Computed values

amorphous InGaZnO₄ with a low mass density of 5.53 g cm⁻³, O atom (bonded to 2 In and 1 Ga; to 2 In and 2 Ga without the defect; 2.57 Å from the defect) at an O vacancy holding one H (charge +1; as H on metal; the missing O was bonded to 1 In and 2 Ga; nearest metals Ga at 1.8 Å, Ga at 1.8 Å, In at 2.2 Å, Zn at 3.4 Å and In at 3.4 Å)
functional: r2SCAN
remark: such values missed their lab check; a learned potential made the glass
¹⁷O quadrupole coupling C_Q (eQV_zz/h): 5.29 MHz
EFG asymmetry parameter η: 0.62